Computed values

CsNa$_2$As in Pmmn, orthorhombic, cadmium incorporated on the sodium sublattice (CdNa), 1/16 substitution / SCAN+rVV10 (remark: doubtful: it includes the strain energy of another functional's geometry) / substitution energy E$_{sub}$ 0.68 eV
Ru$_3$Pt in P6$_3$/mmc, hexagonal, palladium incorporated on the ruthenium sublattice (PdRu), 1/18 substitution / GGA-PBEsol / substitution energy E$_{sub}$ 0.36 eV
UV$_2$ in Fd$\bar{3}$m, cubic, lanthanum incorporated on the uranium sublattice ($\mathrm{La_{U}}$), 1/8 substitution / r2SCAN+rVV10 / substitution energy E$_{sub}$ 1.50 eV
ScZn$_2$ in P6$_3$/mmc, hexagonal, indium incorporated on the zinc sublattice (InZn) (6-fold site), 1/24 substitution / r2SCAN+SOC (remark: doubtful: it includes the strain energy of another functional's geometry) / substitution energy E$_{sub}$ 0.08 eV
MgCd$_5$S$_4$Te$_2$ in P3m1, trigonal, selenium incorporated on the tellurium sublattice (SeTe) (next to 4 Cd), 1/8 substitution / PET-OMat-S (machine-learned potential) / substitution energy E$_{sub}$ -0.50 eV
beta-indium monoselenide, iron incorporated on the indium sublattice (FeIn), 1/16 substitution / rVV10 / substitution energy E$_{sub}$ 1.73 eV
ordered Sn$_{0.25}$Si$_{0.25}$Ge$_{0.5}$ in Pmc2$_1$, orthorhombic, niobium incorporated on the tin sublattice (NbSn) (site 2 of 2), 1/8 substitution / MACE-MPA-0 (machine-learned potential) / substitution energy E$_{sub}$ 1.63 eV
monoclinic WO3 in P21/c, Si substituting for W (site 2 of 2), 1 in 8 / HSE (remark: doubtful) / substitution energy E$_{sub}$ 3.79 eV
B8 aluminum arsenide, nitrogen incorporated on the arsenic sublattice (NAs), 1/24 substitution / LDA (remark: doubtful: it includes the strain energy of another functional's geometry) / substitution energy E$_{sub}$ -0.42 eV
BaLa$_2$O$_4$ in Fd$\bar{3}$m, cubic, strontium incorporated on the barium sublattice (SrBa), 1/4 substitution / SevenNet-0 (machine-learned potential) / substitution energy E$_{sub}$ -0.11 eV
α-cristobalite silicon dioxide in P4$_1$2$_1$2, tetragonal, platinum incorporated on the silicon sublattice (PtSi), 1/8 substitution / r²SCAN (remark: doubtful: two programs disagree under PBEsol) / substitution energy E$_{sub}$ 10.07 eV
Sr$_3$IrN$_3$ in P6$_3$/m, hexagonal, oxygen incorporated on the nitrogen sublattice (ON), 1/12 substitution / HSE / substitution energy E$_{sub}$ -2.96 eV
L12 NbRu$_3$, aluminum incorporated on the ruthenium sublattice (AlRu), 1/24 substitution / MS-B86bl (remark: doubtful: it includes the strain energy of another functional's geometry) / substitution energy E$_{sub}$ -1.02 eV
TiV$_3$ in Fm$\bar{3}$m, cubic, magnesium incorporated on the titanium sublattice ($\mathrm{Mg_{Ti}}$), 1/8 substitution / r2SCAN+SOC / substitution energy E$_{sub}$ 1.10 eV
ordered ZnSnP$_{0.5}$Sb$_{1.5}$ in C2, monoclinic, copper incorporated on the zinc sublattice (CuZn), 1/8 substitution / LDA (remark: doubtful: it includes the strain energy of another functional's geometry) / substitution energy E$_{sub}$ 0.47 eV
La3Pd2Si2N3 in I4/mmm, Al substituting for Si, 1 in 10 / N12 (remark: doubtful: it includes the strain energy of another functional's geometry) / substitution energy E$_{sub}$ 0.59 eV
Zr$_5$Al$_2$Sb in Fmmm, orthorhombic, lead incorporated on the antimony sublattice (PbSb), 1/4 substitution / r²SCAN / substitution energy E$_{sub}$ 1.37 eV
ordered HfS$_{1.25}$Se$_{0.75}$ in P3m1, trigonal, scandium incorporated on the hafnium sublattice (ScHf) (site 2 of 4), 1/12 substitution / r2SCAN+D3(BJ) / substitution energy E$_{sub}$ 0.45 eV
V$_2$Ir$_3$Zn in P4/mmm, tetragonal, gold incorporated on the zinc sublattice ($\mathrm{Au_{Zn}}$), 1/4 substitution / MS0 (remark: doubtful: it includes the strain energy of another functional's geometry) / substitution energy E$_{sub}$ 1.15 eV
Hf$_5$N$_4$ in R$\bar{3}$m, rhombohedral, zirconium incorporated on the hafnium sublattice (ZrHf) (site 1 of 3), 1/20 substitution / r²SCAN (remark: doubtful) / substitution energy E$_{sub}$ -0.14 eV
TiS (titanium(II) sulfide) in P$\bar{6}$m2, hexagonal, iodine incorporated on the sulfur sublattice (IS), 1/27 substitution / r2SCAN+SOC / substitution energy E$_{sub}$ 4.01 eV
A15 Ta$_3$Sn, cadmium incorporated on the tin sublattice (CdSn), 1/8 substitution / GGA-PBEsol / substitution energy E$_{sub}$ 1.57 eV
BaSr$_3$Sb$_2$O in I4mm, tetragonal, nitrogen incorporated on the oxygen sublattice (NO), 1/5 substitution / r2SCAN+D3(BJ) / substitution energy E$_{sub}$ 5.10 eV
ZrGeO$_4$ (zirconium germanate) in C2/c, monoclinic, indium incorporated on the germanium sublattice (InGe), 1/4 substitution / MACE-MPA-0 (machine-learned potential) / substitution energy E$_{sub}$ 2.20 eV
La$_4$Ni$_3$Sb$_8$ in Fmm2, orthorhombic, gallium incorporated on the antimony sublattice (GaSb) (site 3 of 3), 1/16 substitution / r2SCAN+SOC (remark: doubtful: it includes the strain energy of another functional's geometry) / substitution energy E$_{sub}$ 0.73 eV
Zr$_2$TiMoC$_4$ in P$\bar{1}$, triclinic, germanium incorporated on the carbon sublattice (GeC) (next to 2 Mo, 1 Ti and 3 Zr), 1/16 substitution / MACE-MPA-0 (machine-learned potential) / substitution energy E$_{sub}$ 2.26 eV
Ta$_4$GaP in P4/mcc, tetragonal, aluminum incorporated on the gallium sublattice (AlGa), 1/4 substitution / r²SCAN / substitution energy E$_{sub}$ 0.19 eV
AlVO$_4$ (aluminum orthovanadate) in F$\bar{4}$3m, cubic, cadmium incorporated on the aluminum sublattice ($\mathrm{Cd_{Al}}$), 1/8 substitution / vdW-DF (remark: doubtful: it includes the strain energy of another functional's geometry) / substitution energy E$_{sub}$ 6.34 eV
orthorhombic cadmium diphosphide, thallium incorporated on the cadmium sublattice (TlCd), 1/8 substitution / BLYP (remark: doubtful: it includes the strain energy of another functional's geometry) / substitution energy E$_{sub}$ 1.25 eV
La$_3$Cu$_2$Zn$_7$ in C2/m, monoclinic, gold incorporated on the copper sublattice (AuCu), 1/6 substitution / r²SCAN (remark: doubtful: it includes the strain energy of another functional's geometry) / substitution energy E$_{sub}$ -0.77 eV
SnGe$_2$ in Cm, monoclinic, antimony incorporated on the germanium sublattice (SbGe) (site 6 of 8), 1/24 substitution / LDA / substitution energy E$_{sub}$ 0.51 eV
LiBaBi in P63/mmc, Sn substituting for Bi, 1 in 8 / GGA-PBEsol / substitution energy E$_{sub}$ 1.27 eV